With DD-PBE0 on HSE06 geometries, we obtain for the Sn–Sn complex (SnHf–SnHf) in monoclinic HfO₂ (charge -1, spin 1/2, about C1 symmetry, nucleus: O with 2 Hf at 2.02 to 2.10 Å and 1 Sn at 2.09 Å, 2.09 Å from the atom with the most spin) (remark: this charge is never the stable one) an a_iso(¹⁷O) of -66.0 MHz, a uniaxial hyperfine constant b of the oxygen-17 nucleus (A∥ = a + 2b) of -9.05 MHz, a ¹⁷O nuclear quadrupole coupling e²Qq/h of -2.81 MHz and an atomic spin population (Voronoi partitioning) of 0.060 electrons. Calculations on Ga on Al's site next to N on O's site in theta-Al2O3 (C2/m) (charge 0, spin 1/2, on the Al site with 4 O at a mean 1.77 Å and the O site with 3 Al at a mean 1.79 Å, about C1 symmetry, nucleus: O with 3 Al at 1.75 to 1.88 Å, 2.72 Å from the atom with the most spin) with DD-PBE0 on HSE06 geometries yield an a_iso(¹⁷O) of -2.60 MHz, a uniaxial hyperfine constant b of the oxygen-17 nucleus (A∥ = a + 2b) of -2.58 MHz, a ¹⁷O nuclear quadrupole coupling e²Qq/h of 3.00 MHz and an atomic spin population (Voronoi partitioning) of 0.012 electrons.